Computed values

We ran PET-OMat-S (machine-learned potential) on intermetallic ZrCdGa$_{2}$ (P4/mmm) and found that its elastic constant C44 is 41.87 GPa, its Poisson's ratio (Hill average) is 0.286, its longitudinal speed of sound in a polycrystal is 4.411 km/s, its transverse speed of sound in a polycrystal is 2.413 km/s and its elastic Debye temperature is 301.7 K.